AgInGa2 (P4/mmm, no. 123), neutral antisite gallium on the silver sublattice, supercell of 32 atoms
functional: PBEsol
density of states within about 0.4 eV of the Fermi level: 0.368 states/eV per atom

TiAg2Cu3Al4 (Cm, no. 8), cadmium substituting for silver (13-fold site), 1 out of 6
functional: r²SCAN+SOC
density of states within about 0.4 eV of the Fermi level: 0.476 states/eV per atom

Zr2Nb2CN (P4mm)
functional: WC
density of states within about 0.4 eV of the Fermi level: 0.738 states/eV per atom

V3PtS7Te (R3m, no. 160)
functional: LDA
density of states within about 0.4 eV of the Fermi level: 0.727 states/eV per atom
spin polarisation near the Fermi level: 12.30 %
largest spin moment on one atom: 0.725 μB

ordered Mg0.5Zn0.5Ag (Fm-3m, no. 225), gold substituting for magnesium, 1 out of 8
functional: r²SCAN+SOC
density of states within about 0.4 eV of the Fermi level: 0.273 states/eV per atom

W3Ni2N (P4132), C substituting for N, 1 in 4
functional: r²SCAN+rVV10
density of states within about 0.4 eV of the Fermi level: 0.612 states/eV per atom

Nb2MnPd (P4/mmm, no. 123), platinum substituting for palladium, 1 out of 8
functional: HSE06
density of states within about 0.4 eV of the Fermi level: 0.442 states/eV per atom

Pd2P (Cmc2_1, no. 36), tellurium substituting for phosphorus (9-fold site), with 25% tellurium
functional: HSE06
density of states within about 0.4 eV of the Fermi level: 0.254 states/eV per atom